formula, space group, case, theory, remark, result
Br4CdTi2, No. 12, -, PBEsol+DMFT, -, largest local d moment surviving at long times in the paramagnet 0.225 Bohr magnetons; instantaneous d-shell moment (maximum over sites) 1.607 Bohr magnetons; quasiparticle mass enhancement factor m*/mb 1.344
Co3Ni4Pd, No. 12, +1% biaxial strain in the (100) plane, PBEsol+DMFT, -, largest local d moment surviving at long times in the paramagnet 1.350 Bohr magnetons; instantaneous d-shell moment (maximum over sites) 1.781 Bohr magnetons; quasiparticle mass enhancement factor m*/mb 2.922
AgCo6Ni, No. 123, -, PBEsol+DMFT, -, largest local d moment surviving at long times in the paramagnet 1.470 Bohr magnetons; instantaneous d-shell moment (maximum over sites) 1.817 Bohr magnetons; quasiparticle mass enhancement factor m*/mb 3.878
Sr2PtNiO6, R-3, -, PBEsol+DMFT, -, largest local d moment surviving at long times in the paramagnet 0.261 Bohr magnetons; instantaneous d-shell moment (maximum over sites) 1.292 Bohr magnetons
A15 Mo3Pt, -, at 20 GPa, PBEsol+DMFT, -, largest local d moment surviving at long times in the paramagnet 0.128 Bohr magnetons; instantaneous d-shell moment (maximum over sites) 1.760 Bohr magnetons; quasiparticle mass enhancement factor m*/mb 1.108
Nb2CSe2, R-3m, started as R-3m, PBEsol+DMFT, -, largest local d moment surviving at long times in the paramagnet 0.000 Bohr magnetons; instantaneous d-shell moment (maximum over sites) 1.671 Bohr magnetons; quasiparticle mass enhancement factor m*/mb 1.054
Nb2S6W, No. 187, -, PBEsol+DMFT, -, largest local d moment surviving at long times in the paramagnet 0.222 Bohr magnetons; instantaneous d-shell moment (maximum over sites) 1.688 Bohr magnetons; quasiparticle mass enhancement factor m*/mb 1.134
paramelaconite (Cu4O3), -, -, PBEsol+DMFT, -, largest local d moment surviving at long times in the paramagnet 0.840 Bohr magnetons; instantaneous d-shell moment (maximum over sites) 0.944 Bohr magnetons
Li2MnSe4Sn, No. 82, +3% biaxial strain in the (110) plane, PBEsol+DMFT, -, largest local d moment surviving at long times in the paramagnet 4.804 Bohr magnetons; instantaneous d-shell moment (maximum over sites) 4.825 Bohr magnetons
AgS2V, No. 194, -, PBEsol+DMFT, -, largest local d moment surviving at long times in the paramagnet 0.336 Bohr magnetons; instantaneous d-shell moment (maximum over sites) 1.871 Bohr magnetons; quasiparticle mass enhancement factor m*/mb 1.309
CuO6ScSr2, No. 225, -, PBEsol+DMFT, -, largest local d moment surviving at long times in the paramagnet 0.008 Bohr magnetons; instantaneous d-shell moment (maximum over sites) 0.973 Bohr magnetons
F6FeIn, No. 166, -, PBEsol+DMFT, not the ground state, largest local d moment surviving at long times in the paramagnet 4.777 Bohr magnetons; instantaneous d-shell moment (maximum over sites) 4.798 Bohr magnetons
Ba2O6PrRu, No. 123, P4/mmm order with 67% unlike pairs, PBEsol+DMFT, -, largest local d moment surviving at long times in the paramagnet 2.231 Bohr magnetons; instantaneous d-shell moment (maximum over sites) 2.572 Bohr magnetons
Fe3Ni4V2, No. 12, -, PBEsol+DMFT, -, largest local d moment surviving at long times in the paramagnet 1.135 Bohr magnetons; instantaneous d-shell moment (maximum over sites) 2.047 Bohr magnetons; quasiparticle mass enhancement factor m*/mb 2.025
TiCo7, Fm-3m, "-2.25% biaxial strain in the (001) plane, other dimensions held", PBEsol+DMFT, -, largest local d moment surviving at long times in the paramagnet 0.433 Bohr magnetons; instantaneous d-shell moment (maximum over sites) 1.616 Bohr magnetons; quasiparticle mass enhancement factor m*/mb 1.678
Ta3Nb3W4Mo4, Amm2, Amm2 order with 67% unlike pairs, PBEsol+DMFT, -, largest local d moment surviving at long times in the paramagnet 0.065 Bohr magnetons; instantaneous d-shell moment (maximum over sites) 1.744 Bohr magnetons; quasiparticle mass enhancement factor m*/mb 1.046
CoTe (cobalt(II) telluride), No. 87, -, PBEsol+DMFT, -, largest local d moment surviving at long times in the paramagnet 0.260 Bohr magnetons; instantaneous d-shell moment (maximum over sites) 1.407 Bohr magnetons; quasiparticle mass enhancement factor m*/mb 1.565
Ag2CrCu2Te4, No. 12, -, PBEsol+DMFT, -, largest local d moment surviving at long times in the paramagnet 3.703 Bohr magnetons; instantaneous d-shell moment (maximum over sites) 3.877 Bohr magnetons
Cd2NiY3, No. 164, -, PBEsol+DMFT, -, largest local d moment surviving at long times in the paramagnet 0.119 Bohr magnetons; instantaneous d-shell moment (maximum over sites) 1.028 Bohr magnetons; quasiparticle mass enhancement factor m*/mb 1.122
Al3Fe2Pt, No. 123, +2% uniaxial strain along [100], PBEsol+DMFT, -, largest local d moment surviving at long times in the paramagnet 0.346 Bohr magnetons; instantaneous d-shell moment (maximum over sites) 1.645 Bohr magnetons; quasiparticle mass enhancement factor m*/mb 1.464
NiAs-type niobium monosulfide, -, -, PBEsol+DMFT, -, largest local d moment surviving at long times in the paramagnet 0.136 Bohr magnetons; instantaneous d-shell moment (maximum over sites) 1.694 Bohr magnetons; quasiparticle mass enhancement factor m*/mb 1.126
LaNiO3, No. 74, -, PBEsol+DMFT, -, largest local d moment surviving at long times in the paramagnet 0.550 Bohr magnetons; instantaneous d-shell moment (maximum over sites) 1.345 Bohr magnetons; quasiparticle mass enhancement factor m*/mb 2.655
SrRu2O6, P-31m, +0.75% biaxial strain in the (11-20) plane, PBEsol+DMFT, -, largest local d moment surviving at long times in the paramagnet 0.839 Bohr magnetons; instantaneous d-shell moment (maximum over sites) 1.871 Bohr magnetons; quasiparticle mass enhancement factor m*/mb 2.010
Mo2ReTe8V, No. 44, -1% biaxial strain in the (010) plane, PBEsol+DMFT, -, largest local d moment surviving at long times in the paramagnet 0.019 Bohr magnetons; instantaneous d-shell moment (maximum over sites) 1.909 Bohr magnetons
CrN5VW3, No. 160, on the lattice of Nb3VCrN5, PBEsol+DMFT, -, largest local d moment surviving at long times in the paramagnet 0.450 Bohr magnetons; instantaneous d-shell moment (maximum over sites) 1.811 Bohr magnetons; quasiparticle mass enhancement factor m*/mb 1.262
Fe3NiPt2, No. 12, -, PBEsol+DMFT, -, largest local d moment surviving at long times in the paramagnet 2.453 Bohr magnetons; instantaneous d-shell moment (maximum over sites) 2.727 Bohr magnetons
LiPtVZn, No. 216, -, PBEsol+DMFT, -, largest local d moment surviving at long times in the paramagnet 0.200 Bohr magnetons; instantaneous d-shell moment (maximum over sites) 2.101 Bohr magnetons; quasiparticle mass enhancement factor m*/mb 1.307
Mn6STe5, No. 155, -, PBEsol+DMFT, not the ground state, largest local d moment surviving at long times in the paramagnet 3.587 Bohr magnetons; instantaneous d-shell moment (maximum over sites) 3.725 Bohr magnetons
AgNi6Rh, No. 123, -, PBEsol+DMFT, -, largest local d moment surviving at long times in the paramagnet 0.373 Bohr magnetons; instantaneous d-shell moment (maximum over sites) 1.224 Bohr magnetons; quasiparticle mass enhancement factor m*/mb 2.057
fcc iron, No. 225, -0.5% uniaxial strain along [110], PBEsol+DMFT, -, largest local d moment surviving at long times in the paramagnet 1.798 Bohr magnetons; instantaneous d-shell moment (maximum over sites) 2.411 Bohr magnetons; quasiparticle mass enhancement factor m*/mb 4.491
S5Te3TiV3, No. 156, -, PBEsol+DMFT, -, largest local d moment surviving at long times in the paramagnet 0.675 Bohr magnetons; instantaneous d-shell moment (maximum over sites) 1.937 Bohr magnetons; quasiparticle mass enhancement factor m*/mb 1.564
Al2Co2Cu, No. 160, -, PBEsol+DMFT, -, largest local d moment surviving at long times in the paramagnet 0.506 Bohr magnetons; instantaneous d-shell moment (maximum over sites) 1.484 Bohr magnetons; quasiparticle mass enhancement factor m*/mb 1.647